Simulation summary

Task: estimate the HSE06 result for MgZrTeO6 (space group P312, No. 149) ((11-20) biaxial strain, ε = +2%).
Answer: lowest optical-branch frequency at the BZ center (negative for an imaginary mode) 68.86 1/cm

Q: What does rVV10 give for Nb4Si3GeS4 (space group I-42m, No. 121)?
A: The lowest optical-branch frequency at the BZ center (negative for an imaginary mode) is 101.2 1/cm.

Q: What does r2SCAN give for GeSiO4 (space group I4_1md, No. 109) (under uniaxial strain of +1% in the [110] direction)?
A: The lowest optical-branch frequency at the BZ center (negative for an imaginary mode) is 201.1 1/cm, the average lattice thermal conductivity at 300 K is 31.62 W/m-K, the κ_L perpendicular to c at 300 K is 27.79 W/m-K, the c-axis component of the lattice thermal conductivity tensor at 300 K is 39.27 W/m-K and the average κ_L at 300 K (isotopically pure) is 32.67 W/m-K.

Q: What does PBEsol give for CsRhTe2 (space group R-3m, No. 166)?
A: The lowest optical-branch frequency at the BZ center (negative for an imaginary mode) is 53.77 1/cm.

Task: estimate the HSE06 result for AlIn3N2PAs (space group P1, No. 1).
Answer: lowest optical-branch frequency at the BZ center (negative for an imaginary mode) 83.34 1/cm

Task: estimate the MACE-MPA-0 (machine-learned potential) result for MnRh2Ga (space group Fm-3m, No. 225) (under uniaxial strain of +1.5% in the [001] direction, other dimensions fixed).
Answer: lowest optical-branch frequency at the BZ center (negative for an imaginary mode) 174.5 1/cm

Q: What does PBEsol give for Pb4P2IBr (space group P2/m)?
A: The lowest optical-branch frequency at the BZ center (negative for an imaginary mode) is 34.94 1/cm.

Q: What does PET-OMAD-S (machine-learned potential) give for InAl5As4P2 (space group P3m1, No. 156)?
A: The lowest optical-branch frequency at the BZ center (negative for an imaginary mode) is 39.00 1/cm, the average lattice thermal conductivity at 300 K is 27.05 W/m-K, the κ_L perpendicular to c at 300 K is 31.62 W/m-K, the c-axis component of the lattice thermal conductivity tensor at 300 K is 17.90 W/m-K and the average κ_L at 300 K (isotopically pure) is 27.08 W/m-K.

Task: estimate the HISS result for Mg4IrCu (space group I422).
Answer: lowest optical-branch frequency at the BZ center (negative for an imaginary mode) 97.84 1/cm

Task: estimate the SevenNet-0+D3(BJ) (machine-learned potential) result for Li4BaP2 (space group R-3m, No. 166).
Answer: lowest optical-branch frequency at the BZ center (negative for an imaginary mode) 81.73 1/cm

Task: estimate the HSE06 result for LuIr4Au (space group F-43m).
Answer: lowest optical-branch frequency at the BZ center (negative for an imaginary mode) -53.39 1/cm

Q: What does PET-OMat-S (machine-learned potential) give for Sc3MgIn2 (space group P4/mmm, No. 123)?
A: The lowest optical-branch frequency at the BZ center (negative for an imaginary mode) is 77.72 1/cm.